First-principles data

DD-RSH-CAM run on Al2SbAs (space group #115), Si interstitial defect, ordered alloy finished: d_min(Si–Al), q = 0 = 2.33 Å